Zn3Cr3O8(02-21) slab (No. 166) by r2SCAN+rVV10 -> surface formation energy 1.70 J/m²
ScRhO3(011) slab (No. 14) by r2SCAN (remark: may be polar) -> surface formation energy 1.88 J/m²
alpha-ZrSi (Pnma), (211) surface by r2SCAN -> surface formation energy 1.81 J/m²
Co6Si2B(21-30) slab (No. 189) by r2SCAN -> surface formation energy 2.43 J/m²
OsSbS(001) slab (No. 14) by r2SCAN+rVV10 -> surface formation energy 1.59 J/m²
AgCd2AlS4 (I-42m), (001) surface by r2SCAN+rVV10 -> surface formation energy 0.70 J/m²
Nd2CuGe3 (Fmmm), (012) surface by r2SCAN -> surface formation energy 1.01 J/m²
In7SbSe20(10-1) slab (No. 8) by r2SCAN+rVV10 (remark: may be polar) -> surface formation energy 0.23 J/m²